DFT results

first intermediate in the aqueous cleavage of the Ge-F bond of Ge(OH)3-F by water, 3 further explicit waters, in pure water, associative path; at this point: adduct; B3LYP-D4/C-PCM; Ge-F distance (bond to the leaving group) 1.853 Å
the first transition state in the aqueous cleavage of the Ge-F bond of [GeF5-F]²⁻ by water (helped by HF), 3 further explicit waters, etchant at 1 mol/L, dissociative path; at this point: Ge-F breaks and H transfer; B3LYP-D4/C-PCM (remark: continuum solvation is poor at so high a charge); Ge-F distance (bond to the leaving group) 3.236 Å; magnitude of the imaginary frequency 64 cm-1